Computed values

With r2SCAN, we obtain for the (010) face of monoclinic NiCu16ZnGe6 in Pm (no spin) a surface energy of 1.1 J/m2.